BiSe<sub>2</sub> in C2/m by a learned potential, on a structure that the potential relaxed and DFT didn't => volume by a learned potential, on a structure that it relaxed and DFT didn't 28.06 Å³ per atom, formation energy by a learned potential, on a structure that it relaxed and DFT didn't -0.216 eV per atom, energy above rivals by a learned potential, on a structure that it relaxed and DFT didn't 49 meV per atom
BaSe<sub>5</sub>Ti<sub>2</sub> in Cm by r²SCAN => formation energy -1.57 eV/atom
LiTiSCl3 in P-3 by HSE06 => calculated band gap 1.08 eV
Mg<sub>5</sub>O<sub>3</sub> in P4/nmm by r²SCAN => volume 12.4 Å³/atom
KSr2RuNb2O9 in P2/m by GGA-PBEsol => density 5.71 g/cm³, energy above competing phases 21 meV/atom, states at Fermi level 0.28 per eV per atom
La<sub>2</sub>O<sub>5</sub>Sn<sub>2</sub> in P2<sub>1</sub>/m by r2SCAN+rVV10 => formation energy -2.67 eV/atom
Al<sub>2</sub>BeMnO<sub>6</sub> in I4<sub>1</sub>/amd by HSE06 => largest atomic moment 2.49 μB, magnetisation 0.00 T, lead of parallel spins over the best other order -34 meV per magnetic atom
RuWO4 in P21212 by r2SCAN+rVV10 => calculated band gap 0.97 eV
AgBi<sub>2</sub>NiZn in P1 by r2SCAN+rVV10 => volume 22.7 Å³/atom
Mn<sub>3</sub>NiY<sub>2</sub> in R-3m by LDA => volume 14.4 Å³/atom
Ga<sub>3</sub>P<sub>4</sub> in P1 by r2SCAN+rVV10 => formation energy -0.40 eV/atom
F<sub>5</sub>IrTi in P4/mmm by r2SCAN+U => magnetic moment 0.00 μB/atom
Ge<sub>2</sub>In<sub>2</sub>Te in I4<sub>1</sub>/amd by r2SCAN+rVV10 => bulk modulus 47 GPa
V<sub>6</sub>WY in P4/nmm by r²SCAN => magnetic moment 0.00 μB/atom
Ca<sub>2</sub>O<sub>6</sub>RuTc in P2<sub>1</sub>/c by r²SCAN => lead of the best altermagnetic order over the best other -19.4 meV per magnetic atom
As<sub>3</sub>S<sub>6</sub>Sc in P2<sub>1</sub> by r2SCAN+rVV10 => magnetic moment 0.00 μB/atom